DFT results

w-GaN:Dy with Dy at 8.33% of cation sites, fully relaxed, single Ga44Dy4N48 SQS; GGA-PBEsol (remark: not checked against measurements); lattice constant a 3.236 Å; unit-cell parameter c 5.222 Å
wurtzite GaN with Gd on 33.3% of the cation sites, (0001) film at -1% biaxial strain, one quasi-random Ga32Gd16N48 cell; r²SCAN (remark: not checked against measurements); lattice constant a 3.379 Å; unit-cell parameter c 5.425 Å
w-AlN:In with In at 33.3% of cation sites, (0001) film, -2% biaxial strain, one Al32In16N48 SQS; GGA-PBEsol (remark: not checked against measurements); lattice constant a 3.181 Å; unit-cell parameter c 5.302 Å
rutile-structured TiO2 with Ti-site Ce substitution (4 in 8 f.u.), single quasi-random cell, stress σ = 0, SG P1, a ≤ b (ideal rutile axes); LDA (remark: not checked against measurements; the rutile cell is partly reconstructed); a 4.763 Å; unit cell parameter b 4.766 Å; c-axis length 3.320 Å; cell volume per formula unit 37.44 Å^3; largest absolute difference between a cell angle and 90° 6.3 deg
wurtzite AlN alloyed with Ca and Ge at 8.33% and 8.33% of the cation sites, respectively, fully relaxed, single Al40Ca4Ge4N48 SQS; HSE (remark: not checked against measurements); lattice constant a 3.158 Å; unit-cell parameter c 5.057 Å
rock-salt MgO, (001) film at -2% biaxial strain, space group I4/mmm, pseudocubic axes a ≤ b; r2SCAN+rVV10 (remark: not checked against measurements); a 4.103 Å; unit cell parameter b 4.103 Å; c-axis length 4.238 Å; cell volume per formula unit 17.84 Å^3
wurtzite GaN alloyed with Mg and Hf at 16.7% and 16.7% of the cation sites, respectively, fully relaxed, single Ga32Mg8Hf8N48 SQS; LDA (remark: not checked against measurements); lattice constant a 3.252 Å; unit-cell parameter c 5.170 Å
wurtzite AlN with Be on 25% of the cation sites and Si on 25% of the cation sites, stress-free, one quasi-random Al24Be12Si12N48 cell; GGA-PBEsol (remark: not checked against measurements); lattice constant a 3.005 Å; unit-cell parameter c 4.833 Å
β-trisilicon tetranitride; GGA-PBEsol; a 7.626 Å; c-axis length 2.911 Å [measured: a = 7.59, c = 2.92 Å (β, powder, X-ray and electron diffraction)]
hexagonal Ru7B3 in No. 186; r²SCAN; a 7.460 Å; c-axis length 4.704 Å [measured: a = 7.47, c = 4.71 Å (Ru7B3 type)]
gallium-doped ZrO2 in the polar Pca2_1 phase, Ga on 12.5% of cation sites with compensating V_O on 3.12% of O sites, fully relaxed, single Zr28Ga4O62 SQS; GGA-PBEsol (remark: not checked against measurements; the polar phase is strongly distorted); lattice constant a 5.249 Å; b-axis lattice parameter 5.036 Å; unit-cell parameter c 5.068 Å
Pca2₁ ZrO2 with Lu on 3.12% and Nb on 3.12% of the cation sites, fully relaxed, single Zr30LuNbO64 SQS; LDA (remark: not checked against measurements); lattice constant a 5.213 Å; b-axis lattice parameter 5.016 Å; unit-cell parameter c 5.031 Å
orthorhombic YRhGa in No. 62, lattice parameters b < a < c; r²SCAN; a 6.799 Å; unit-cell parameter b 4.316 Å; c-axis length 7.702 Å
perovskite-type SrZrO3, (001) epilayer, +1% equibiaxial strain, Pnma, pseudocubic axes chosen so that a ≤ b; LDA (remark: not checked against measurements); a 4.096 Å; unit cell parameter b 4.096 Å; c-axis length 4.022 Å; cell volume per formula unit 67.47 Å^3; average bond angle at anions shared by neighboring octahedra 154.6 deg
anatase-phase TiO2 with 1 Ti replaced by Mg and 2 O replaced by F in a cell of 8 formula units, lowest-energy configuration found, zero stress, space group Cm, ideal anatase axes with a ≤ b; LDA (remark: not checked against measurements); a 3.738 Å; unit cell parameter b 3.806 Å; c-axis length 9.438 Å; cell volume per formula unit 33.56 Å^3
tetragonal Pt5AlP in No. 123; r²SCAN; a 3.915 Å; c-axis length 6.830 Å [measured: a = 3.896, c = 6.818 Å (tetragonal)]